trigonal Ni2Al3 in P-3m1, #164, Mg diffusion by exchange with a vacancy, Al-site substitutional–vacancy pair, vacancy also on the Al site | r2SCAN meta-GGA (remark: this method missed its lab check; an upper bound) | activation energy for diffusion with a frozen-in vacancy concentration: 0.76 eV
IrO2 in P42/mnm, Mn migration by the vacancy mechanism, on Ir's site, paired with a vacancy of Ir | PBEsol on r2SCAN geometries (remark: the same calculation in r2SCAN missed its lab check; a saddle isn't fully relaxed; a lower path may be missing) | activation energy for diffusion with a frozen-in vacancy concentration: 4.22 eV
hexagonal niobium nitride in P-6m2, #187, Fe diffusion by exchange with a vacancy, Nb-site substitutional–vacancy pair, vacancy also on the Nb site | optB86b-vdW on r2SCAN geometries (remark: the same calculation in r2SCAN missed its lab check) | activation energy for diffusion with a frozen-in vacancy concentration: 2.34 eV
cubic ruthenium monosilicide in Pm-3m, #221, Y diffusion by exchange with a vacancy, Si-site substitutional–vacancy pair, vacancy also on the Si site | RPBE on r2SCAN geometries (remark: the same calculation in r2SCAN missed its lab check) | activation energy for diffusion with a frozen-in vacancy concentration: 2.29 eV
hexagonal palladium silicide in P-62m, #189, Ir diffusion by exchange with a vacancy, Pd-site substitutional–vacancy pair, vacancy also on the Pd site | PBEsol on r2SCAN geometries (remark: the same calculation in r2SCAN missed its lab check) | activation energy for diffusion with a frozen-in vacancy concentration: 1.36 eV
MoN in Pnma, Ir migration by the vacancy mechanism, on Mo's site, paired with a vacancy of Mo, axes b < c < a | PBEsol on r2SCAN geometries (remark: the same calculation in r2SCAN missed its lab check; the perfect host can distort, which makes this less sure) | activation energy for diffusion with a frozen-in vacancy concentration: 2.66 eV
RhSi in Pnma, Cu migration by the vacancy mechanism, on Rh's site, paired with a vacancy of Rh, axes b < a < c | PBEsol on r2SCAN geometries (remark: the same calculation in r2SCAN missed its lab check; an upper bound) | activation energy for diffusion with a frozen-in vacancy concentration: 2.63 eV
cubic rhodium aluminide in Pm-3m, #221, W diffusion by exchange with a vacancy, Rh-site substitutional–vacancy pair, vacancy also on the Rh site | RPBE on r2SCAN geometries (remark: the same calculation in r2SCAN missed its lab check) | activation energy for diffusion with a frozen-in vacancy concentration: 3.49 eV